Calculated properties

ordered AlP0.6As0.4 (Imm2, #44); r²SCAN; lowest zone-center optical phonon frequency (negative if imaginary): 92.57 cm-1; mean κ_lat (T = 300 K): 42.74 W/(m·K); Tr(κL)/3 at 300 K with zero isotopic mass variance: 42.74 W/(m·K)
YCo2SiAs (Fmm2, #42); PBEsol+SOC; calculated Eg: 0.00 eV